First-principles data

formula & space group & method & remark & net magnetization [μB/atom] \\
\hline
yttrium iron germanide Y₄FeGe₈ & Pmm2 & r²SCAN & - & 0.00 \\
mercury cadmium oxide HgCd₂O₃ & R-3m & r²SCAN & - & 0.00 \\
scandium chromium silicide Sc₂Cr₃Si₄ & P4₁2₁2 & r²SCAN & - & 0.00 \\
zinc vanadium oxide Zn₂VO₄ & P4₁22 & r²SCAN & the magnetic order is undecided & 0.14 \\